Q: What does r2SCAN meta-GGA give for V6AuGe (Pm-3)?
A: The unscreened Drude plasma frequency ħω_p is 1.82 eV, the lowest volume plasmon energy E_p is 17.85 eV, the solar absorptance α_s (opaque) is 39 %, the visible transmittance T_vis at a film thickness of 10 nm is 15 % and the ⟨ε_2^inter⟩ (800–2500 nm) is 48.

Task: estimate the r2SCAN meta-GGA result for La3Pt8Bi (R3m).
Answer: unscreened Drude plasma frequency ħω_p 2.05 eV, minimum unscreened plasma energy over polarizations 1.99 eV, lowest volume plasmon energy E_p 11.81 eV, solar absorptance α_s (opaque) 44 %, visible transmittance T_vis at a film thickness of 10 nm 19 % and energy width ΔE of the hyperbolic window 0.00 eV

Q: What does r2SCAN meta-GGA give for Ru2PtGa4 (I4/mmm)?
A: The unscreened Drude plasma frequency ħω_p is 4.31 eV, the minimum unscreened plasma energy over polarizations is 4.16 eV, the lowest volume plasmon energy E_p is 18.91 eV, the negative of the ratio of the real to the imaginary part of the permittivity at 633 nm is 0.20, the solar absorptance α_s (opaque) is 43 % and the visible transmittance T_vis at a film thickness of 10 nm is 32 %.

Q: What does r2SCAN meta-GGA give for Ti6CoTe2 (P-62m)?
A: The unscreened Drude plasma frequency ħω_p is 2.69 eV, the minimum unscreened plasma energy over polarizations is 1.41 eV, the lowest volume plasmon energy E_p is 18.07 eV, the solar absorptance α_s (opaque) is 43 %, the visible transmittance T_vis at a film thickness of 10 nm is 24 % and the energy width ΔE of the hyperbolic window is 0.00 eV.

Q: What does r2SCAN meta-GGA give for Pt2Zn2Ga (P-3m1)?
A: The unscreened Drude plasma frequency ħω_p is 6.89 eV, the minimum unscreened plasma energy over polarizations is 6.02 eV, the lowest volume plasmon energy E_p is 13.95 eV, the negative of the ratio of the real to the imaginary part of the permittivity at 633 nm is 0.92, the solar absorptance α_s (opaque) is 30 % and the visible transmittance T_vis at a film thickness of 10 nm is 38 %.

Task: estimate the r2SCAN meta-GGA result for BaPtGe3 (I4mm).
Answer: unscreened Drude plasma frequency ħω_p 4.66 eV, minimum unscreened plasma energy over polarizations 3.99 eV, lowest volume plasmon energy E_p 12.95 eV, solar absorptance α_s (opaque) 43 %, visible transmittance T_vis at a film thickness of 10 nm 26 % and energy width ΔE of the hyperbolic window 0.00 eV

Task: estimate the r2SCAN meta-GGA result for La2Pd6As3 (P-62m).
Answer: unscreened Drude plasma frequency ħω_p 2.58 eV, minimum unscreened plasma energy over polarizations 2.48 eV, lowest volume plasmon energy E_p 11.54 eV, solar absorptance α_s (opaque) 45 %, visible transmittance T_vis at a film thickness of 10 nm 25 % and energy width ΔE of the hyperbolic window 0.00 eV

Task: estimate the r2SCAN meta-GGA result for BaMg4Ag (Pmma).
Answer: unscreened Drude plasma frequency ħω_p 3.98 eV, minimum unscreened plasma energy over polarizations 2.46 eV, lowest volume plasmon energy E_p 8.93 eV, negative of the ratio of the real to the imaginary part of the permittivity at 633 nm 0.71, solar absorptance α_s (opaque) 29 % and visible transmittance T_vis at a film thickness of 10 nm 28 %